First-principles data

When a Zn atom (bonded to 4 O; 2.88 Å from the defect) at an O vacancy holding two H (charge +2; as one H on metal and a hydroxyl; the missing O was bonded to 2 In and 2 Zn; nearest metals Zn at 1.9 Å, Zn at 1.9 Å, In at 2.6 Å, In at 2.9 Å and Zn at 3.3 Å) in amorphous In-Zn-O with In:Zn = 1:5 is calculated with r²SCAN (remark: not checked against measurements; a learned potential made the glass; without the cell's charged background, about 0.2 eV higher per unit of positive charge; with the core hole its sign may differ), the initial-state contribution to the Zn 1s binding energy shift from the average over Zn atoms in the defect-free film is -0.40 eV and the ΔE_B(Zn 1s, initial state) with respect to the same site in the defect-free cell is -0.07 eV.